Calculated properties

When the reaction GeH4(g) → GeH3* + H* (dissociative adsorption) at the two atoms of one dimer (bare Ge and bare Ge) on clean Ge-terminated Si(001)-(2×1) (2.36 nm² surface cell) is calculated with RPBE//r²SCAN+rVV10 (remark: r2SCAN+rVV10 missed its lab check on barriers), the Ea from the adsorbed state is 0.71 eV, the ETS − E(separated reactants) is 0.74 eV, the barrier for the reverse reaction is 1.77 eV and the overall barrier height, largest energy difference between any state and a later, higher one is 0.74 eV.
When gaseous Ge(OEt)2 (name: diethoxogermanium) is calculated with ωB97M-V//ωB97X-D3(BJ), the energy change of the cation on relaxation from the neutral geometry (with rearrangement) is -0.91 eV.
When the reaction CH3CCH* → CH3CC* + H* on Si-terminated IrSi(011) (axes b < a < c) is calculated with r²SCAN+rVV10//rev-vdW-DF2 (remark: the same calculation in rev-vdW-DF2 missed its lab check), the activation energy from the adsorbed reactant is 1.18 eV and the TS energy vs. gas-phase reactant is -1.37 eV.
We ran transition-state theory on ωB97M-V//r²SCAN+rVV10 on the reaction O-H* + MoO2Br2 → O-MoO2Br* + HBr at a full inhibitor layer of (dimethylamino)trimethylsilane (bound by SiMe3(NMe2) + H* → SiC3H9* + C2H7N; 2.8 per nm²), less one molecule per cell, on a-SiO2 slab with 4.1 surface OH per nm² (supercell area 1.45 nm², p_gas = 10 Pa) (remark: not checked against measurements; one patch of a glass that a learned potential made; the slab has a lower form; with estimated vibrations) and found that its activation energy for reaction out of the adsorbed state from the Arrhenius equation at 400 °C is 0.76 eV, its lg(k/s⁻¹) for the reaction starting from the adsorbed state, 400 °C is 7.0, its common logarithm of the rate coefficient for the reverse process (per second) at 400 °C is 8.2, its Arrhenius activation energy for desorption of the gaseous product at 400 °C is 0.25 eV, its common logarithm of k_des in s⁻¹ for the volatile product at 400 °C is 12.8 and its log10 of the reactive sticking coefficient at 400 °C is -6.8.
We ran r²SCAN+rVV10 on one Ne atom in amorphous SiO2 with one OH group to six Si (modelled as Si36O75H6) (at one cell's bottleneck, in a ring of 7 Si and 7 O atoms, centred 2.1 Å from the nearest atom of the undisturbed glass, closest contact Ne to O 2.34 Å, at the transition state) (remark: the glass is a bond-switching model) and found that its maximum guest harmonic frequency in the frozen-host approximation is 270 cm⁻¹ and its 2nd highest harmonic frequency from the guest-only partial Hessian is 180 cm⁻¹.
We ran LAK + Landauer transport on the hcp Ru (21-31) twin grain boundary with O solute atoms (interstitial solute, areal density 3.21 nm⁻²) (remark: the same calculation in r2SCAN missed its lab check on pure metals' clean boundaries; may not be converged) and found that its ΔRA relative to the clean boundary is 0.211 fΩ m², its specific resistance is 0.989 fΩ m², its average electron reflection coefficient is 60.0 % and its Landauer conductance per unit area is 0.6066 ×10¹⁵ S/m².
When the reaction W((CH3)3CN)2(N(CH3)2)* → W((CH3)3CN)2* + N(CH3)2* on W(110) is calculated with r²SCAN+rVV10//rev-vdW-DF2 (remark: the same calculation in rev-vdW-DF2 missed its lab check), the activation energy from the adsorbed reactant is 1.01 eV.
We ran HSE06-D3(BJ)//r²SCAN+rVV10 on the reaction H(g) + H* → H2(g) (abstraction by a radical) at a surface P atom on H-covered, 2×2-reconstructed InP(001) surface (one H adsorbed on each dimer, 1.39 nm² slab cell) (remark: not checked against measurements) and found that its overall reaction energy, from separated reactants to separated products is -1.16 eV, its pre-desorption reaction energy, from separated reactants to adsorbed products is -1.27 eV and its desorption energy E_des (gaseous product) is 0.11 eV.
We ran ωB97X-D3(BJ) on the transition state of the gas-phase protolysis SiH2I2 + HCOOH → SiH2IOCHO + HI (singlet path) and found that its d(H–I) of the forming bond is 2.34 angstrom and its Mayer bond order of the developing hydrogen–iodine bond is 0.21.
We ran r²SCAN+rVV10 on a single Na adatom on freestanding 1H-MoS2 monolayer with a vertical O_S + O_S substitutional pair (at the saddle point for penetration through the sheet) and found that its deformation energy, E_def, of the 2D sheet is 6.57 eV.
When w-BeO:Mg with Mg at 4.17% of cation sites (σ = 0, monodomain, single SQS configuration, Be46Mg2O48) is calculated with hybrid DFT (HSE06) (remark: not checked against measurements), the e33 piezoelectric coefficient is 0.43 C/m², the e31 piezoelectric coefficient is -0.22 C/m², the e15 piezoelectric coefficient is -0.07 C/m² and the substrate-clamped piezoelectric coefficient (e31,f) is -0.32 C/m².
When cubic ruthenium monoaluminide (Pm-3m) ([110] tensile deformation with full transverse and shear relaxation) is calculated with RPBE (remark: past the first instability in r2SCAN), the true stress at 32.5% tensile strain is 31.6 GPa.